Computed values

At the r²SCAN+rVV10 level, Y2Si3O3N4 (P2_1) shows a shear elastic modulus of 99 GPa and an elastic modulus of 250 GPa.